Simulation summary

crystal  symmetry  case  functional  remark  result  measured
Al6Te2Se3S  Cm  -  PET-OMAD-S+D3(BJ) (machine-learned potential)  -  lowest optical phonon at the zone centre (negative if imaginary) 44.55 cm⁻¹  -
B3 aluminum phosphide  -  under uniaxial strain of -3% in the [110] direction  GFN1-xTB (tight binding)  -  lowest optical phonon at the zone centre (negative if imaginary) 370.7 cm⁻¹  -
LiInO2  I41/amd  -1% uniaxial strain along [001]  PET-OMAD-S (machine-learned potential)  -  lowest optical phonon at the zone centre (negative if imaginary) 132.9 cm⁻¹  -
ZnTiCTe  R3m  -  PBE  -  lowest optical phonon at the zone centre (negative if imaginary) 69.41 cm⁻¹  -
fluorite lead fluoride  -  -  PBEsol  -  lowest optical phonon at the zone centre (negative if imaginary) 122.9 cm⁻¹; mean electronic relative permittivity 3.357; long-wavelength refractive index (mean over directions) 1.832; birefringence (extraordinary less ordinary index) 0.000  electronic permittivity = 2.9 (fluorite, approximate value), refractive index = 1.766 (at 589 nm, cation coordination 8, mean if anisotropic)
LaO12Pb3Ta3  R3m, no. 160  -  SevenNet-0 (machine-learned potential)  -  lowest optical phonon at the zone centre (negative if imaginary) -159.9 cm⁻¹  -
InGaP2  P3m1  -1.6% biaxial strain in the (0001) plane  MACE-MPA-0 (machine-learned potential)  -  lowest optical phonon at the zone centre (negative if imaginary) 67.57 cm⁻¹  -
S4Sn3Te4Ti  C2/m, no. 12  -  MACE-MPA-0 (machine-learned potential)  -  lowest optical phonon at the zone centre (negative if imaginary) 18.29 cm⁻¹  -
chalcopyrite copper indium diselenide  -  under uniaxial strain of -3% in the [001] direction  PBE  -  lowest optical phonon at the zone centre (negative if imaginary) 55.20 cm⁻¹  -
Si6Ta2V  Fmmm, no. 69  -  SevenNet-l3i5 (machine-learned potential)  -  lowest optical phonon at the zone centre (negative if imaginary) 68.57 cm⁻¹  -
ordered Hf0.5Zr0.5C  R-3m, no. 166  (0001) biaxial strain, ε = +1%  PBE  -  lowest optical phonon at the zone centre (negative if imaginary) 154.7 cm⁻¹  -
LiCoSc2  Fm-3m  on the lattice of LiRhSc2  r2SCAN  doubtful: differences from other cells or methods may come from unequal k-meshes, smearings or other settings  lowest optical phonon at the zone centre (negative if imaginary) 153.3 cm⁻¹  -
AsIn2N  R3m, no. 160  (0001) biaxial strain, ε = -2%  r2SCAN  -  lowest optical phonon at the zone centre (negative if imaginary) 53.20 cm⁻¹  -
ordered Mg0.5Zn0.5O  R-3m, no. 166  (0001) biaxial strain, ε = -2%  PBE  -  lowest optical phonon at the zone centre (negative if imaginary) 160.3 cm⁻¹; mean electronic relative permittivity 3.997; long-wavelength refractive index (mean over directions) 1.999; birefringence (extraordinary less ordinary index) 0.005  -
Pb2RuSnO6  I4/m  -  MACE-MPA-0 (machine-learned potential)  -  lowest optical phonon at the zone centre (negative if imaginary) -101.7 cm⁻¹  -
ZrTiN2  P4/mmm  -  r2SCAN  -  lowest optical phonon at the zone centre (negative if imaginary) 225.4 cm⁻¹  -
HfS8W3  P-6m2, no. 187  -  GFN1-xTB (tight binding)  -  lowest optical phonon at the zone centre (negative if imaginary) 15.18 cm⁻¹  -
tungsten dinitride  P-6m2, no. 187  under uniaxial strain of +1% in the [1-100] direction  r2SCAN  -  lowest optical phonon at the zone centre (negative if imaginary) 558.7 cm⁻¹; mean electronic relative permittivity 13.29; long-wavelength refractive index (mean over directions) 3.646  -
ReW  Cmmm, no. 65  -  PBEsol  -  lowest optical phonon at the zone centre (negative if imaginary) 99.20 cm⁻¹  -
ordered Ga0.5Al0.5As  R3m, no. 160  (0001) biaxial strain, ε = -1.6%  PBEsol  -  lowest optical phonon at the zone centre (negative if imaginary) 52.40 cm⁻¹  -
ordered ZnSe0.4Te0.6  R3m, no. 160  -  PET-OMAD-S (machine-learned potential)  -  lowest optical phonon at the zone centre (negative if imaginary) 29.95 cm⁻¹  -
AlAsGa2P2  P3m1, no. 156  -  GFN1-xTB (tight binding)  -  lowest optical phonon at the zone centre (negative if imaginary) 54.46 cm⁻¹  -
Pd3Ta  I4/mmm, no. 139  constrained to the Pd3Cu lattice  PBEsol  -  lowest optical phonon at the zone centre (negative if imaginary) 156.9 cm⁻¹  -
ordered PbTe0.25Se0.75  Pm-3m, no. 221  under uniaxial strain of -3.6% in the [111] direction  PBE  -  lowest optical phonon at the zone centre (negative if imaginary) -31.28 cm⁻¹  -